crystal; symmetry; functional; remark; result
Cs2SrMgSb2; Ibam; r2SCAN+rVV10; -; "nearest neighbours (Mg–Sb) 2.98 Å; nearest neighbours (Sr–Sb) 3.26 Å; nearest neighbours (Cs–Sb) 3.80 Å"
NaInGe; F-43m; DFT (r2SCAN); -; "reflectance (450 nm) 53 %; reflectance (550 nm) 40 %; reflectance (633 nm) 42 %; reflectance (650 nm) 42 %"
Rb2CuMgF6; Pmmm; r2SCAN+U; -; "energy above hull 25 meV/atom; density 4.58 g/cm³"
La4Sb2PN2; C2/m; r2SCAN+rVV10; -; states at Fermi level with spin-orbit coupling 0.27 per eV per atom
Y3Pd8Cu; R3m; DFT (r2SCAN); -; "nearest neighbours (Pd–Pd) 2.65 Å; nearest neighbours (Pd–Cu) 2.81 Å; nearest neighbours (Y–Pd) 2.93 Å"
C28H24CoN18; P-1; r2SCAN+rVV10; -; site moments (Co) 2.59 μB
MgFe2PdO6; R3; r2SCAN+U; -; calculated band gap 1.63 eV
Rb2NaNpCl6; P21/c; r2SCAN+U; -; magnetisation 0.15 T
Rb2(O2)Br2; P-3m1; r2SCAN+rVV10; -; volume 33.5 Å³ per atom
BaCeCuS4; P21/m; DFT (r2SCAN); -; "field gradient Vzz (Ba) 7.06 ×10²¹ V/m²; field gradient's asymmetry (Ba) 0.17; quadrupole coupling size (Ba) 40.3 MHz; highest NQR line (Ba) 20.2 MHz; field gradient Vzz (Cu) -4.45 ×10²¹ V/m²; field gradient's asymmetry (Cu) 0.83"
ZnMoF5; C2/c; r2SCAN+U; elastically unstable; "elastic constant (C44) -32.0 GPa; elastic constant (C55) 34.2 GPa; elastic constant (C66) -2.6 GPa; elastic constant (C15) 34.1 GPa; elastic constant (C25) -2.8 GPa; elastic constant (C35) 1.6 GPa"
ThNH; F-43m; r2SCAN shifted to the HSE06 gap + spin-orbit coupling; -; "onset of direct absorption at 10 per μm 3.92 eV; direct absorption at 589 nm 0.00 per μm; efficiency of an ideal solar cell 0.5 μm thick by direct absorption 0.2 %"
LuGeO3Cl; C2/m; DFT (r2SCAN); -; formation energy -2.57 eV per atom
Cs2SrCaBi2; P-4m2; hybrid DFT (HSE06); -; calculated band gap 1.56 eV
La2Au4GeSi3; P-4m2; DFT (r2SCAN); -; "mean Bader charge (La) 1.64 e; mean Bader charge (Au) -1.10 e; mean Bader charge (Ge) 0.14 e; mean Bader charge (Si) 0.33 e"
Ti4AlSn; C2/m; DFT (r2SCAN); -; formation energy -0.31 eV per atom
Te2SO7; Pmn21; r2SCAN + spin-orbit coupling; -; r2SCAN gap with the coupling 3.92 eV
C14H18Cl2N2O2Ti; Cc; r2SCAN+rVV10; -; "energy above hull 195 meV/atom; cohesive energy 4.80 eV/atom; density 1.51 g/cm³"
Ti3GeO7; P21/m; r2SCAN+U; -; density 4.19 g/cm³
FrTcF8; P4/nmm; r2SCAN + spin-orbit coupling; -; "valence spin splitting 0.00 meV; valence spin splitting coefficient α 0.00 eV Å; conduction spin splitting 0.00 meV; conduction spin splitting coefficient α 0.00 eV Å"
MnZrSe3; P21/m; r2SCAN+rVV10; -; bulk modulus 49 GPa
AgHg2InSe4; I-42m; r2SCAN+rVV10; -; "electrons per atom (filled shells, In 5p) 1.6; electrons per atom (filled shells, Se 4p) 4.8; band centre from the Fermi level (filled shells, Se 4p) -2.73 eV"
Ba3ZrTi2O9; P-3m1; DFT (r2SCAN); -; "electron mass (in the ab plane) 0.78 m_e; electron mass (along c) 0.79 m_e"
Sr2RhAs2; C2/m; r2SCAN+rVV10; -; volume 24.6 Å³ per atom